DFT results

* rhombohedral AuSn4Sb (space group No. 166): DFT-r2SCAN formation energy from the elements 0.07 eV per atom
* rhombohedral CdCN2 (space group No. 166): DFT-r2SCAN theoretical bandgap 2.78 eV
* Ag2SnAsSe4 (space group P1): DFT-PBEsol density of states within about 0.4 eV of the Fermi energy 0.371 states/eV per atom
* YGaSiGe (space group P4/mmm), 1 + 1 superlattice: DFT (LDA) (remark: doubtful: it includes the strain energy of another functional's geometry) formation energy from the elements -0.47 eV per atom